Computed values

- amorphous oxide of In and Ga in the atomic ratio 3:1, In atom (with a share of the trapped electrons; neighbours O at 2.12, 2.16, 2.17, 2.20 and 2.47 Å; nearest metal Ga at 2.77 Å; 3.69 Å from the defect) at an O vacancy holding one H (charge -1; as H on metal; the missing O was bonded to 3 In and 1 Ga; nearest metals In at 2.1 Å, Ga at 2.2 Å, In at 2.5 Å, In at 2.7 Å and In at 3.7 Å): LAK on r²SCAN geometries (remark: such values missed their lab check, which had only other elements; a learned potential made the glass; it may ionize in a larger cell; metals trap two of the electrons, and in HSE06 such forms are almost never as stable as charge +1) quadrupole coupling constant C_Q of ¹¹⁵In 182 MHz, asymmetry parameter of the nuclear quadrupole interaction 0.62
- anatase TiO2 with 1 Pb for Ti and 2 interstitial H in 8 formula units, lowest arrangement found, stress-free, space group P2, the ideal anatase cell's axes a ≤ b: PBEsol on r²SCAN+rVV10 geometries (remark: this method missed its lab check) ion-clamped dielectric constant in the a direction 6.23, b-axis optical permittivity 6.23, high-frequency dielectric constant along c 5.92
- wurtzite AlN co-doped with Be (16.7% of cation sites) and Hf (16.7% of cation sites), fully relaxed Al32Be8Hf8N48 supercell, one special quasi-random structure: r²SCAN+rVV10 (remark: the same calculation in HSE06 missed its lab check) calculated Eg (counting any defect levels) 2.91 eV
- H adatom on Mo(321) already carrying 10.8 F atoms/nm², periodic surface cell of 1.11 square nanometres: rev-vdW-DF2 shortest interfacial H–Mo bond, adsorbate H to surface Mo 1.92 Å
- the gas-phase dissociation SbH2Ph → SbHPh + H: CCSD(T)//ωB97X-D3(BJ) (remark: not checked against measurements) BDE(0 K) 2.71 eV
- 180° (010) wall between ferroelectric domains of Pca21 orthorhombic Hf0.5Zr0.5O2, with the tetragonal pattern kept and the polar layers in register, cations ordered in planes that alternate along c, at -2% biaxial strain across the polar axis: PBEsol (remark: not checked against measurements) domain-wall energy 396.2 mJ/m², coherent domain-wall motion barrier per step, with O kept in its cation tetrahedron 38.5 mJ/m², polarisation jump ΔP across the wall, oxygen not leaving its cation tetrahedron 121.3 μC cm⁻²
- gas-phase dissociative ionization e⁻ + CuCl(SMe2) → CuCl + Me2S⁺ + 2 e⁻: PBE0-D3(BJ)//ωB97X-D3(BJ) (remark: not checked against measurements) thermodynamic threshold energy at 0 K 10.25 eV
- rearranged form of bare C54-TiSi2(001), after adsorbing 11.5 Cl per nm², in-plane supercell area: 1.57 nm2: r²SCAN+rVV10 (remark: a rebuilt layer, which a real surface needn't reach; from a provisional projection) Cl-Ti ICOHP (avg.), added Cl attached to 2 Ti -2.75 eV, ⟨ICOBI⟩(Cl–Ti), added Cl, CN_Ti = 2 0.47
- a single Cu adatom on W(110) with Ti in a quarter of its top layer: PBEsol (remark: the same calculation in r2SCAN+rVV10 missed its lab check on metal adatoms; the added element's arrangement is assumed) adatom binding energy relative to the free atom (negative = bound) -3.950 eV
- gaseous InH3(CO)⁻, doublet, anion of: carbonyltrihydridoindium: ωB97X-D3(BJ) ZPE 0.622 eV, ω_min (harmonic) 82 cm⁻¹, maximum harmonic wavenumber ν̃_max 1844 cm⁻¹
- orthorhombic HfO2(100) on amorphous SiO2, Si atom (bonded to 4 O at 1.58 to 1.62 Å; 6.0 Å from the defect's centre; 3.4 Å into the amorphous SiO2 from the interface) at interstitial O (charge 0; 6.2 Å into the amorphous SiO2 from the interface) in a stack: r²SCAN ΔSCF on HSE06 geometries (remark: atoms' shifts narrowly missed their lab check; one small model of the interface; the frozen core made Si's shifts 12% too large in test molecules) Si 2p XPS peak shift toward higher binding energy from the average position inside the amorphous SiO2 before the defect is introduced 0.08 eV
- pristine (0001) facet of h-La2O3, top La atom (originally bonded to 6 O) carrying 3 OCH3 (the surface has 3 H on its O atoms), in-plane supercell area: 1.20 nm2: r²SCAN+rVV10 Bader atomic charge of La 2.16 e, total net charge on the ligands (Bader) -2.27 e, outward shift of the La atom 0.21 Å, shortest bond length between the La atom and the surface 2.35 Å, number of bonds still linking the La atom to the surface 4
- polycrystalline CsCl-type NiAl interconnect line with 1 nm of nonconducting liner, depth-to-width ratio 2, at 295 K, specularity p = 0, grain length equal to conductor width: r²SCAN + a Boltzmann-Landauer line model (remark: not checked against measurements; some of the line model's inputs missed their lab checks; the comparison may favor copper; the grain boundaries' resistance may not be converged; the grain boundaries' resistance may depend on the cell) line resistance relative to a Cu line with a 1 nm liner, 10 nm wide trench 2.27, line resistance relative to a Cu line with a 1 nm liner, 20 nm wide trench 2.44, line resistance relative to a Cu line with a 1 nm liner, 50 nm wide trench 2.72
- Ni-terminated δ-Ni2Si(100) with Si substituted for one Ni atom 0.7 Å below the surface, lattice constants ordered b < a < c: BEEF-vdW on rescaled rev-vdW-DF2 geometries (remark: the same calculation in rev-vdW-DF2 missed its lab check on pure metals; the clean slab may be magnetic) ΔE for host + Si(s) → host with Si replacing one Ni + Ni(s, ferromagnetic) 0.33 eV
- single interstitial La atom in a-ZrO2, q = +3, midgap Fermi level, mean over the most stable site in each supercell: HSE06 on r²SCAN geometries (remark: not checked against measurements; a learned potential made the glass; this method may prefer other sites) formation energy with μ_La set to the energy of an isolated La atom -10.43 eV
- monoclinic HfO2, S atom occupying an O lattice site (S_O), charge +1, spin 1/2, on the O site with 3 Hf at a mean 2.08 Å, about C1 symmetry, nucleus: O with 3 Hf at 2.06 to 2.23 Å and 1 S at 2.35 Å, 2.35 Å from the atom with the most spin: PBEsol on HSE06 geometries (remark: this charge is never the stable one) ¹⁷O A_iso -34.4 MHz, anisotropic part b of the ¹⁷O hyperfine interaction (A∥ = a_iso + 2b) -39.9 MHz, quadrupolar coupling constant χ of oxygen-17 -2.79 MHz, integrated spin magnetization in the atom's Voronoi volume 0.251 electrons
- O-deficient site (V_O) with added Cl close to the a-SiO2/a-InGaZnO4 interface, depth in a-InGaZnO4 = 1.3 Å, relative to interface 1: HISS (remark: one site in one model; a lower structure may be missing; not checked against measurements) Cl binding energy with EF at the valence band edge of a-InGaZnO4 (free-atom reference, positive = bound) 0.09 eV, binding energy of Cl relative to a free Cl atom (positive if bound), Fermi level at midgap of amorphous InGaZnO4 1.87 eV
- corundum (Al2O3), defect pair of a C atom occupying an Al lattice site and a F atom occupying an O lattice site (C_Al–F_O), C1 geometry, q = +2: RPBE at r²SCAN's lattice mean C–O distance (defect C to 3 O neighbours) 1.307 Å, mean F–Al distance (defect F to 2 Al neighbours) 1.868 Å
- perovskite-type SrTiO3 in which zirconium replaces 3 of the titanium atoms in 8 formula units, single SQS, relaxed to zero stress: r²SCAN+rVV10 (remark: not checked against measurements) energy of formation from the perovskites, 0.625 SrTiO3 + 0.375 SrZrO3 79.3 meV per formula unit
- a-Si3N4 with 4.3 F/nm² and 4.3 NH/nm², reaction BuSH → SBu* + H* (by S-H scission, opening one of the surface's Si-N bonds; BuSH = butanethiol), 1.16 nm² periodic slab model: r²SCAN+rVV10 (remark: its edge-sharing tetrahedra may be unusually reactive; one patch of a glass that a learned potential made; the slab has a lower form) length of the H-N bond created by the reaction, measured in the product 1.01 Å, length of the S-Si bond created by the reaction, measured in the product 2.13 Å
- MoOBr + Cl⁻ channel of DEA to gaseous MoOClBr: PBE0-D3(BJ)//ωB97X-D3(BJ) (remark: not checked against measurements) thermodynamic threshold energy at 0 K 0.87 eV
- Ca2Pt2In (C2/c), r2SCAN structure, axes b < c < a: r²SCAN + Boltzmann transport with a constant mean free path (remark: this method missed its lab check; the mean Hall coefficient's sign depends on the scattering that is assumed; the bands' parts of the mean Hall coefficient nearly cancel, so unequal scattering could change even its sign) orientation-averaged normal Hall coefficient at 295 K (low field, negative for n-type conduction) 2.98 ×10⁻¹⁰ m³/C
- dehydrated amorphous SiO2 with strained, exposed Si sites and 1.4 free OH/nm², C atom (in C9H24N3Zr; bonded to 2 H, N and C; C-N 1.47 Å, C-C 1.53 Å) of reacted Zr(NEtMe)4 (split into C9H24N3Zr (on O and Si) and C3H8N (on Si)), surface coverage 0.69 nm⁻²: r²SCAN on r²SCAN+rVV10 geometries (remark: one small patch, and a learned potential made the glass; the surface is metastable, as it has a lower form; other products may be lower) Bader effective charge of carbon in the ground state 0.36 e, Bader charge on core-ionised C, counting the hole's positive charge -0.74 e, Bader electrons gained by the adsorbate upon core-hole creation (overestimates the charge transfer) 0.12
- the aqueous cleavage of the Si-Si bond of SiH2(SiH3)-SiH3 (a cluster model of silicon) by HF with HCl, 3 further explicit waters, etchant at 1 mol/L, its parts already together, direct path with no adduct: ωB97M-V/C-PCM//B3LYP-D4 (remark: this method missed its lab check; the change with temperature is unreliable) lg(k/s⁻¹) per bond from Eyring theory at 80 °C and c(preassociated etchant) = 1 mol/L -10.1